When the F–Zr complex (F_O–Zr_Al) in sapphire (Al2O3) (charge +1, spin 1/2, about C1 symmetry, nucleus: Al with 5 O at 1.76 to 2.00 Å, 2.9 Å from the atom with the most spin) is calculated with DD-PBE0 on HSE06 geometries (remark: the isotropic part lacks core polarization), the isotropic ²⁷Al hyperfine coupling a is 8.32 MHz and the axial ²⁷Al hyperfine coupling b (A∥ = a + 2b) is 3.58 MHz.
We ran HSE on a vacancy on an As site with F incorporated, near the interface of Al2O3 on InAs(001) with In termination (2.0 Å into the InAs from interface 1, the upper cation-terminated (001) face of InAs against Al2O3) (remark: one site in one model; includes a wider rearrangement of the stack; the defect moves or rebonds away from this site; its depth differs with its charge; not checked against measurements) and found that its binding energy (positive if bound) relative to interstitial F 7.3 Å into the InAs (Fermi level at the VBM of InAs) is 1.1 eV and its binding energy (positive if bound) relative to interstitial F 7.3 Å into the InAs (Fermi level at mid-gap of InAs) is 1.24 eV.
We ran r²SCAN on the Al–As complex (Al_Si–As_Si) in alpha-quartz SiO2 (P3_221, No. 154) (net spin 0 μB at charge 0 and 1 μB at charge -1) (remark: one charge is never the lowest (negative U); the carrier changes its orbital on the way; such barriers missed their lab check, and real ones can be far lower) and found that its classical capture barrier from the configuration-coordinate curves (hole capture at charge -1) is 0.83 eV.
When an F atom (in C4F5; bonded to C; F-C 1.31 Å) of reacted hexafluorobutadiene (split into F (on Ru) and C4F5 (on O and Ru)) on Ru(0001)-p(2×2)-O (θ = 1/4, hcp sites) (coverage 0.99 per nm²) is calculated with RPBE ΔSCF on r²SCAN+rVV10 geometries (remark: not checked against measurements; other products may be lower), the core-level F 1s binding-energy shift (relative to F bonded to C in gaseous C4F6, F-C 1.31 Å, after adding the adsorbate-free surface's work function) is -2.86 eV.
When Ti diffusion within the Σ5 symmetric tilt grain boundary with (310) boundary plane and [001] tilt axis in fcc Al is calculated with r²SCAN (remark: this method missed its lab check), the activation energy including any defect formation (along [001]) is 1.53 eV and the activation energy including any defect formation (along [1-30]) is 1.87 eV.
When an O atom (bonded to 1 In and 2 Ga at 1.84 to 2.07 Å) in amorphous In-Ga-Zn-O (In:Ga:Zn = 2:3:1) (defect-free, quenched sample 6) is calculated with HSE06 on r²SCAN geometries (remark: such values missed their lab check; a learned potential made the glass), the quadrupole coupling C_Q of ¹⁷O is 5.57 MHz.
We ran r²SCAN+rVV10 on a loss peak (mostly the rock of CH3 bonded to N) in the infrared difference spectrum (after less before, reacting groups only, field normal to the surface, 20 cm-1 line width) of the step NMe2* + H* → HNMe2 (earlier: HNMe2 dissociates at a bond to H) on Mo(110) (clean) (1.1 nm² cell) (remark: not checked against measurements; the product may have lower forms) and found that its infrared intensity lost (per cell, as that of one line of the same height) is 6.2 km/mol.
When P42/nmc tetragonal HfO2, Cr on 12.5% of cation sites, compensating O vacancies on 3.12% of O sites (stress-free, one quasi-random Hf28Cr4O62 cell) is calculated with HSE06 on r²SCAN+rVV10 geometries (remark: not checked against measurements; the tetragonal cell is distorted, and is tetragonal only on average), the highest filled level relative to the polar Pca21 phase's (aligned at the anions) is 0.31 eV and the lowest empty level relative to the polar Pca21 phase's (aligned at the anions) is -0.46 eV.
When the reaction Cu(hfac)(vtms)(g) + 8/3 NH3(g) → Cu(s) + vtms(g) + 3/2 C2H2(g) + 2 CO(g) + 4/3 N2(g) + 6 HF(g) (hfac: hexafluoroacetylacetonate, vtms: vinyltrimethylsilane, SiC5H12) is calculated with RPBE//rev-vdW-DF2 (remark: this method missed its lab check, putting depositions too far uphill), the electronic reaction energy is 2.94 eV, the reaction free energy with each gas at 1 bar (200 °C) is -3.82 eV, the reaction free energy with each gas at 1 bar (300 °C) is -5.08 eV and the reaction free energy with each gas at 1 bar (400 °C) is -6.35 eV.
We ran r²SCAN+rVV10 on Sr/W co-substituted Pca2₁ ZrO2 (Sr on 6.25% of cation sites, W on 6.25% of cation sites) (stress-free, one quasi-random Zr28Sr2W2O64 cell, uniform polarization reversal through the tetragonal structure) and found that its volume per cation site (at the transition state) is 34.68 Å³ and its computed band gap (at the transition state) is 3.14 eV.
We ran harmonic transition-state theory on optB88-vdW//rev-vdW-DF2 on the reaction NiCp2* → Ni(cyclo[CCHCHCHCH])(Cp)* + H* on Ni/Si-terminated NiSi(111) precovered with 2.6 N(CH3)2 per nm² (1.54 nm² cell) (remark: the same calculation in rev-vdW-DF2 missed its lab check on clean surfaces' barriers; any barrier to entering the layer is left out; may be too fast, as any rise to the separated fragments isn't counted) and found that its log10 of the reaction probability per collision from the gas (300 °C, if the layer doesn't block it) is -0.1.
We ran r²SCAN+rVV10 on a loss peak (mostly the symmetric Si-H stretch of SiH2 bonded to two Ge) in the infrared difference spectrum (after less before, reacting groups only, field normal to the surface, 20 cm-1 line width) of the step SiH2* → SiH* + H* (bridging neighbouring atoms of two dimers in one row (Ge and Ge)) on Ge-topped Si(001)-2×1 surface, otherwise adsorbate-free (2.4 nm² cell) (remark: not checked against measurements; the product may have lower forms) and found that its infrared intensity lost (per cell, as that of one line of the same height) is 30 km/mol.